DFT results

compound & space group & method & formation energy [eV atom⁻¹] \\
\hline
Cd3ZnTe4 & Pmm2 & MACE-MPA-0 (machine-learned potential) & -0.49 \\